DFT results

ordered AlP0.5As0.5 [P-4m2]
functional: HSE06
calculated band gap E_g: 1.96 eV